Calculated properties

At the DFT (r2SCAN) level, Ag1 O2 Pd1 (I4122) shows a Vzz(Ag) of -6.31 ×10²¹ V/m², a η of the EFG at Ag of 0.89, a Vzz(O) of 3.35 ×10²¹ V/m², a η of the EFG at O of 0.57, an unsigned quadrupole coupling constant (QCC) of O of 2.07 MHz and a highest-frequency O NQR line of 0.588 MHz. At the r2SCAN+rVV10 level, Br1 Cs2 I5 Re1 (I4mm) shows a largest magnetic moment from the spin density integrated over an atomic sphere of 1.97 Bohr magnetons. At the r2SCAN+rVV10 level, ordered Rb0.5K0.5BiS2 (C2) shows a me* (12° from [100]) of 0.30 m_0, an effective electron mass in the b direction of 0.40 m_0 and an effective electron mass at 12° to the ab-plane normal of 3.2 m_0. According to DFT (r2SCAN), Cu1 In1 Pd2 (Pmmn) has an unsigned quadrupole coupling constant (QCC) of Cu of 5.79 MHz, a highest-frequency Cu NQR line of 2.89 MHz, a Vzz(In) of 2.28 ×10²¹ V/m², a η of the EFG at In of 0.20, an unsigned quadrupole coupling constant (QCC) of In of 42.5 MHz and a highest-frequency In NQR line of 7.07 MHz. According to DFT (r2SCAN), Mn1 O6 Pt1 Sr1 (P312) has a mean Bader atomic volume of strontium of 17.6 Å^3, a mean Bader atomic volume of manganese of 6.5 Å^3, a mean Bader atomic volume of platinum of 11.6 Å^3 and a mean Bader atomic volume of oxygen of 14.0 Å^3. According to DFT (r2SCAN), B1 In1 Na2 S4 (I-4) has a ΔE(VB1–VB2) of 0.47 eV. According to r2SCAN+U, manganic carbonate (P-1) has a shear modulus of 14.1 GPa, a modulus of elasticity in tension of 37.2 GPa, a transverse contraction ratio of 0.32, a density of 2.47 g/cm^3, a bulk modulus of 29.2 GPa and an elastic anisotropy (universal index) of 5.2. At the r2SCAN+U+rVV10 level, Ag1 Cl4 Co1 (P2/c) shows an intralayer electron effective mass of 2.4 m_0, an electron density-of-states effective mass of 2.9 m_0, an electron effective density of states (Nc) at 300 K of 1.3e+20 cm^-3, an energy difference from the first conduction band to the next with the same spin of 0.12 eV, a mh of 2.1 m_0 and an intralayer hole effective mass of 1.6 m_0. At the r2SCAN+rVV10 level, As2 Ca1 Rb2 Zn1 (Ibam) shows a CBM effective mass of 0.20 m_0. According to DFT (r2SCAN), Ca1 Cu1 Gd1 S2 Se1 (Cmcm) has a number of electrons in occupied 5d states per Gd atom of 1.9, a number of electrons in occupied 4f states per Gd atom of 7.1, an occupied Gd 4f band centre relative to the VBM of -4.81 eV, a number of electrons in occupied 3d states per Cu atom of 9.7, an occupied Cu 3d band centre relative to the VBM of -1.97 eV and a number of electrons in occupied 4p states per Se atom of 5.0. According to r2SCAN+U+rVV10, Br4 Ca1 V1 (C2/m) has an average QTAIM charge of Ca of 1.54 e, an average QTAIM charge of V of 1.35 e and an average QTAIM charge of Br of -0.72 e. At the hybrid DFT (HSE06) level, Ag1 P1 S1 (Pnma) shows a calculated Eg (direct) of 1.05 eV and a calculated Eg (with SOC) of 0.89 eV. According to DFT (r2SCAN), Mg6AgIn5 (Cmmm) has an Ag 4d projected DOS at the Fermi level (states/eV per Ag atom) of 0.046, an In 5s projected DOS at the Fermi level (states/eV per In atom) of 0.10 and an In 5p projected DOS at the Fermi level (states/eV per In atom) of 0.46. At the DFT (r2SCAN) level, La3Ni8Rh (R-3m) shows an average QTAIM charge of La of 1.29 e, an average QTAIM charge of Ni of -0.36 e and an average QTAIM charge of Rh of -0.95 e. According to DFT (r2SCAN), K4PuO5 (P-1) has a magnitude of ms(Pu) with SOC of 1.84 Bohr magnetons and a net μ_spin (SOC) of 1.87 μB per formula unit. According to r2SCAN+U, CrTa2O6 (C2/m) has an unsigned quadrupole coupling constant (QCC) of Ta of 1292 MHz and a highest-frequency Ta NQR line of 253 MHz. At the DFT (r2SCAN) level, Ba1 Ca1 Mg1 O8 Si2 Sr1 (P3m1) shows an elastic modulus c11 of 197 GPa, an elastic modulus c12 of 71.3 GPa, an elastic modulus c13 of 52.7 GPa, an elastic modulus c33 of 270 GPa, an elastic modulus c44 of 62.9 GPa and an elastic modulus c14 of -1.1 GPa. According to r2SCAN+rVV10, Cs2 Er1 Pr1 Se4 (P2/m) (remark: 4f levels left out) has a calculated Eg (direct) of 2.05 eV. At the r2SCAN+rVV10 level, monoclinic sulfur(VI) fluoride shows a mean Bader atomic volume of sulfur of 2.6 Å^3 and a mean Bader atomic volume of fluorine of 13.3 Å^3. At the r2SCAN with spin–orbit coupling level, Ag1 Ba2 Ga1 S4 (P21/c) shows a valence-band spin splitting Δv of 0.00 meV, an α (VB spin splitting) of 0.00 eV Å, a spin splitting of the conduction band of 0.00 meV and a coefficient α of the linear-in-k spin splitting in the conduction band of 0.00 eV Å. At the DFT (r2SCAN) level, Gd1 Zn2 (Imma) shows a formation energy of -0.41 eV atom⁻¹. According to r2SCAN+rVV10, RbInPaCl6 (P-31c) has a site-resolved magnetic moment (Pa) of 0.93 Bohr magnetons. According to r2SCAN+U+rVV10, Cl5 Mo1 S1 Tl2 (I4mm) has a mn* parallel to the (001) plane of 6.6 m_0 and an effective electron mass in the c direction of 4.5 m_0. According to hybrid DFT (HSE06), Mg14 Ni1 O16 V1 (P4/mmm) has a size of the largest magnetic moment inside any vanadium atomic sphere of 2.19 Bohr magnetons and a size of the largest magnetic moment inside any nickel atomic sphere of 1.69 Bohr magnetons. At the DFT (r2SCAN) level, Ge1 Ni2 Se3 (Imm2) shows a number of electrons in occupied 3d states per Ni atom of 8.8, a band center ε_3d − EF of occupied Ni states of -1.69 eV, a number of electrons in occupied 4s states per Ge atom of 1.6, a band center ε_4s − EF of occupied Ge states of -8.77 eV, a number of electrons in occupied 4p states per Ge atom of 2.2 and a number of electrons in occupied 4p states per Se atom of 4.5. According to hybrid DFT (HSE06), Au3 Bi2 K1 Rb2 (R-3m) has a calculated Eg of 1.35 eV. According to DFT (r2SCAN), Fe1 Ga1 Mn1 Zn1 (I-4m2) has a number of electrons in occupied 3d states per Mn atom of 5.8, a band center ε_3d − EF of occupied Mn states of -2.55 eV, a number of electrons in occupied 3d states per Fe atom of 6.9, a band center ε_3d − EF of occupied Fe states of -2.23 eV, a number of electrons in occupied 3d states per Zn atom of 9.9 and a band center ε_3d − EF of occupied Zn states of -7.67 eV. According to r2SCAN with spin–orbit coupling, Cr1 Te2 Zr6 (P-62m) has an orbital contribution to the Cr magnetic moment with spins oriented along the c axis of -0.034 Bohr magnetons and an orbital magnetic moment of chromium with spins along [120] of -0.034 Bohr magnetons. At the DFT (r2SCAN) level, Ga1 Sm1 Zn1 (P63/mmc) shows a shortest Zn–Ga distance of 2.54 Å and a shortest Sm–Zn distance of 3.16 Å. According to hybrid DFT (HSE06), Np1 Rb2 Sc1 Se4 (P2/m) has a calculated Eg of 1.46 eV. According to DFT (r2SCAN), Ca1 In4 Y5 (P4/mmm) has a formation energy of -0.46 eV atom⁻¹. According to DFT (r2SCAN), As1 P1 S2 Sc4 (P2/m) has a ħω_p (intraband, unscreened) of 4.81 eV, a lowest plasmon energy ħω_pl of 18.55 eV, a solar absorptance of an opaque sample of 55 %, a luminous transmittance of a 10 nm thick film of 55 %, a width of the energy range where the principal components of Re ε differ in sign of 0.00 eV and an average interband ε₂ between 800 and 2500 nm of 2.4.